B20 CoGe [P2_13], under biaxial strain of -0.75% in the (111) plane; r²SCAN; E_strain: 1.522 meV atom⁻¹; average in-plane stress (tensile positive): -2.581 GPa
HfZr2Co9 [R-3m], -2% biaxial strain in the (0001) plane; MACE-MPA-0 (machine-learned potential); E_strain: 10.55 meV atom⁻¹; average in-plane stress (tensile positive): -6.588 GPa
C10H10Br2N2Pd [C2/m], -2% biaxial strain in the (100) plane; r2SCAN+rVV10; E_strain: 0.678 meV atom⁻¹; average in-plane stress (tensile positive): -0.456 GPa
rhombohedral InSe, uniaxially strained by +1% along [1-100]; rev-vdW-DF2; E_strain: 0.459 meV atom⁻¹; uniaxial normal stress (compression negative): 0.507 GPa
ordered In0.5Ga0.5S0.5Se0.5 [R3m], under biaxial strain of +1.6% in the (0001) plane; CHGNet 0.3.0+D3(BJ) (machine-learned potential); E_strain: 2.029 meV atom⁻¹; average in-plane stress (tensile positive): 0.884 GPa
MoTiW2S8 [P3m1], under biaxial strain of -1.6% in the (0001) plane; rev-vdW-DF2; E_strain: 7.909 meV atom⁻¹; average in-plane stress (tensile positive): -4.468 GPa
MgPbSSe [R3m], +2.4% uniaxial strain along [0001]; DFT-LDA; E_strain: 3.138 meV atom⁻¹; uniaxial normal stress (compression negative): 1.915 GPa
ZrSnTe4 [Cmc21], +2.25% uniaxial strain along [010], other dimensions held; rev-vdW-DF2; E_strain: 1.219 meV atom⁻¹; uniaxial normal stress (compression negative): 0.547 GPa